As2InK2Na (space group Ibam)
functional: HSE06
calculated minimum direct energy gap: 1.42 eV

Nb2SnC MAX phase (space group P63/mmc)
functional: r2SCAN
net magnetization: 0.00 μB per atom

CoO3Te (space group Pnma)
functional: HSE06
calculated minimum direct energy gap: 3.86 eV
ρ_calc: 6.44 g cm⁻³

Ga4Ti2Y (space group I4/mmm)
functional: r2SCAN
shear modulus μ: 62 GPa
modulus of elasticity: 154 GPa

SbO2(OH) (space group Fdd2)
functional: the RPA on the volume (on r2SCAN's orbitals)
RPA equilibrium volume: 13.89 Å3/atom

F8PaTl3 (space group Pm-3m), gap: HSE06, wavelength: 589, thickness: 500
functional: r2SCAN
calculated Kane energy E_P of the lowest direct interband transition: 0.98 eV

Lu2NiO6Rh (space group P21/c)
functional: r2SCAN+U
ρ_calc: 9.25 g cm⁻³
energy above the convex hull of competing phases: 29 meV per atom
electronic DOS g(E_F): 0.17 per eV per atom

O6Pb2SbSc (space group Imm2)
functional: r2SCAN
net magnetization: 0.00 μB per atom

BaMg2S3 (space group Cmcm)
functional: r2SCAN
ρ_calc: 2.99 g cm⁻³
energy above the convex hull of competing phases: 202 meV per atom
atomization energy per atom: 4.11 eV per atom

GaNOZn (space group Pmc21)
functional: HSE06
calculated minimum direct energy gap: 1.82 eV
calculated band gap including spin-orbit coupling: 1.79 eV

Ge2HfZn (space group P4/nmm)
functional: r2SCAN
net magnetization: 0.00 μB per atom

orthorhombic CaMoO3
functional: r2SCAN+U+rVV10
net magnetization: 0.00 μB per atom

Ba6S8Zr (space group Fm-3m)
functional: r2SCAN
ρ_calc: 3.91 g cm⁻³
energy above the convex hull of competing phases: 33 meV per atom
atomization energy per atom: 5.07 eV per atom

Mn2O8V3 (space group C2/m)
functional: r2SCAN
shear modulus μ: 52 GPa
modulus of elasticity: 141 GPa

AlAsSeZn (space group R3m)
functional: r2SCAN
V/N: 22.8 Å3/atom

BaSn2Cl6 (space group C2/m)
functional: r2SCAN+rVV10
formation energy: -1.77 eV per atom